Computed values

compound & space group & system & measured & functional & work function φ [eV] \\
\hline
TaZnGa$_{2}$ & Cmmm, orthorhombic & (010) slab & - & r²SCAN & 4.8 \\
CrB-type niobium monoboride & Cmcm, orthorhombic & (001) slab & NbB (Cmcm): work function = 3.58 eV (extrapolated to 0 K from linear high-temperature dependence) & r²SCAN & 3.4 \\
WBAs & Cmcm & (010) surface & - & r²SCAN & 4.6 \\
Y3InS & Pnma & (111) surface & - & r2SCAN+rVV10 & 3.0 \\